Compound  Symmetry  Case  Functional  Mean outward shift of the defect site's first shell of neighbours [Å]  Largest shift of a host atom [Å]
γ-brass Zn11Co2  -  neutral Co-on-Zn antisite defect (site 1 of 3), 26-site supercell  DFT (PBEsol)  -0.059  0.137
monoclinic ordered W0.75Mo0.25N  Cm  neutral W vacancy (site 3 of 3), 24-site supercell  DFT (PBE)  0.065  0.093